Computed values

Crystal	Space group	Case	Functional	Calculated bandgap [eV]
hexagonal CrRu3	P63/mmc, hexagonal	(0001) surface plane, 8.4 Å film	r²SCAN	0.00
tetragonal Pt8Sn	I4/mmm, tetragonal	(110) surface plane, 11.8 Å film	GGA-PBEsol	0.00